Calculated properties

When an isolated pair of neutral As and Ba atoms (lowest electronic state found, positive if the Ba end is positive) is calculated with scalar-relativistic r2SCAN, the dipole moment (1.3 Å apart) is 3.51 D, the dipole moment (1.4 Å apart) is 1.74 D, the dipole moment (1.5 Å apart) is 2.42 D, the dipole moment (1.6 Å apart) is 3.20 D, the dipole moment (1.8 Å apart) is 2.94 D and the dipole moment (2 Å apart) is 4.83 D.
When a Ga atom (bonded to 4 O at 1.80 to 1.91 Å) (the higher in coupling of 2 such) in amorphous mixed oxide of indium, gallium and zinc in the atomic proportions 2:1:1 (quenched sample no. 1, free of defects) is calculated with r2SCAN with semicore states (remark: such values missed their lab check; a learned potential made the glass), the quadrupole coupling C_Q of ⁷¹Ga is 20.8 MHz.
We ran PBEsol with a finer k-mesh on r2SCAN+rVV10 geometries on a short-circuited metal-insulator-metal stack of hexagonal wurtzite Al0.67Sc0.33N(0001) with SrO-terminated SrNbO3(001) on both sides (8 cation planes thick, ordered alloy with zigzag chains of the rarer cation, cubic perovskite SrNbO3 strained to fit the film, abrupt single-domain model) (remark: the same calculation in HSE06 missed its lab check; an electrode reconstructed; carriers spilled into the film in r2SCAN+rVV10, so barriers and fields reflect a pinned band edge, not the interface) and found that its electron barrier (interface that the polarization points away from) is 1.16 eV, its electron barrier (interface that the polarization points toward) is -0.96 eV, its hole barrier (interface that the polarization points away from) is 0.77 eV and its hole barrier (interface that the polarization points toward) is 2.88 eV.
When the gas-phase reaction Si(NMe2)3(OMe) → Si(NMe2)3 + OMe is calculated with ωB97M(2)//PBE0-D3(BJ) (remark: not checked against measurements), the bond dissociation enthalpy at 298 K is 508.6 kJ/mol.
We ran GGA-PBEsol on the band of the rock of CH3 bonded to N (the 3rd highest in wavenumber of 4 such; one mode per cell) at the reacting site before the step O-H* + O-SiMe2(NMe2)* → (O)2SiMe2* + HNMe2 (earlier: SiMe2(NMe2)2 binds at O-H and loses NMe2 as HNMe2) on amorphous SiO2 surface with 4.1 OH groups per nm² (cell area 1.5 nm²) (remark: not checked against measurements; one small patch, and a learned potential made the glass) and found that its infrared intensity (per cell, field normal to the surface) is 0.4 km/mol.
We ran r2SCAN with HSE06 band edges on Ba on Sn's site in rutile SnO2 (P42/mnm) (remark: the host's gap may be too narrow; the carriers probably lie mostly on the host's atoms) and found that its transition level above valence band (+2/0) is 0.64 eV, its transition level below conduction band (+2/0) is 2.21 eV, its transition level above valence band (0/-1) is 1.04 eV, its transition level below conduction band (0/-1) is 1.81 eV, its transition level above valence band (-1/-2) is 1.96 eV and its transition level below conduction band (-1/-2) is 0.89 eV.
When an H atom (neighbours Ga at 1.65 Å (which has 3 O), Zn at 1.94 Å (3 O); nearest O at 2.58 and 2.74 Å) at an O vacancy holding one H (charge 0; as H on metal; the missing O was bonded to 1 In, 1 Ga and 1 Zn; nearest metals Ga at 1.9 Å, Zn at 2.3 Å, In at 2.3 Å, Zn at 2.7 Å and In at 3.2 Å) in amorphous InGaZnO4 with a low mass density of 5.24 g cm⁻³ is calculated with r2SCAN meta-GGA (remark: not checked against measurements; a learned potential made the glass; it may ionize in a larger cell; this form is never the stable one in HSE06), the isotropic ¹H hyperfine coupling is 40.5 MHz, the principal ¹H hyperfine value (smallest in size) is 37.3 MHz, the principal ¹H hyperfine value (middle in size) is 38.8 MHz and the principal ¹H hyperfine value (largest in size) is 45.3 MHz.
We ran harmonic transition-state theory on r2SCAN+rVV10//rev-vdW-DF2 on the bond-breaking step that turns adsorbed CH3CH(CH3)NH into adsorbed CH3CH(CH3)N plus hydrogen adatom on Ni/Si-terminated NiSi(111) (remark: the same calculation in rev-vdW-DF2 missed its lab check on barriers) and found that its log10 of the forward rate constant in s⁻¹ (200 °C) is 6.0, its log10 of the forward rate constant in s⁻¹ (300 °C) is 7.2, its log10 of the forward rate constant in s⁻¹ (400 °C) is 8.0 and its log10 of the backward rate constant in s⁻¹ (300 °C, per site at unit coverages) is 3.4.
We ran r2SCAN+rVV10 on a polar o-phase (Pca21) ZrO2 (001) film with 6 layers of metal ions and vacuum on both sides (polar c axis, 2 H2O adsorbed on each surface per 27 Å² cell, surfaces labeled by the as-cut polarization) (remark: not checked against measurements; the film left that phase as it relaxed, and what it became depends on the search; sensitive to the arrangement of H) and found that its vacuum level at the polarization's positive face minus that at its negative face is -0.34 eV.
When AlH(CH3)2(ads) → AlH(CH3)(ads) + CH3(ads) on Al3Sc(111) (Al/Sc termination, Al precoverage 16.4 nm⁻²) (surface cell area 1.16 nm²) is calculated with harmonic transition-state theory on RPBE//rev-vdW-DF2 (remark: the surface itself rearranges; the layer rearranges into a lower form than its reference; an adsorbed state may be short-lived; counts from the reactant's rearranged layer), the log10 of the forward rate constant in s⁻¹ (200 °C) is 5.7, the log10 of the forward rate constant in s⁻¹ (300 °C) is 6.8 and the log10 of the forward rate constant in s⁻¹ (400 °C) is 7.5.
We ran ωB97M-V/SMD//B3LYP-D4 on the aqueous cleavage of the Sn-N bond of Sn(OH)3-NHSn(OH)3 (a cluster model of the oxidised surface of a nitride of Sn) by HCl (3 further explicit waters, etchant at 1 mol/L, its parts already together, a path on which the metal first binds the new group) (remark: this method missed its lab check; includes the metal's uptake of water; the metal may hold too few waters; forms with a further bridge, which can be much lower, were left out) and found that its Gibbs energy of the reactant complex relative to the separated reactants (25 °C) is -111.4 kJ/mol, its Gibbs energy of the first transition state relative to the separated reactants (Sn-Cl forms, 25 °C) is -93.6 kJ/mol, its Gibbs energy of the intermediate relative to the separated reactants (with the bond whole and a new group other than water on the metal, 25 °C) is -131.2 kJ/mol, its Gibbs energy of the second transition state relative to the separated reactants (Sn-N breaks, 25 °C) is -79.4 kJ/mol and its Gibbs energy of the product complex relative to the separated reactants (25 °C) is -126.8 kJ/mol.
When an H atom (neighbours In at 1.85 Å (which has 4 O), In at 1.97 Å (3 O); nearest O at 2.43 and 2.56 Å) at an O vacancy holding one H (charge -1; as H on metal; the missing O was bonded to 3 In; nearest metals In at 1.5 Å, In at 2.1 Å, In at 2.4 Å, Zn at 2.4 Å and In at 3.6 Å) in In-Zn-O in the amorphous phase (In:Zn at. ratio 2:1) is calculated with LAK on r2SCAN geometries (remark: such values missed their lab check, which had only other elements; a learned potential made the glass; it may ionize in a larger cell; metals trap two of the electrons, and in HSE06 such forms are almost never as stable as charge +1; includes a lasting rearrangement of the glass), the quadrupole coupling C_Q of ²H is 0.054 MHz and the field-gradient asymmetry η is 0.30.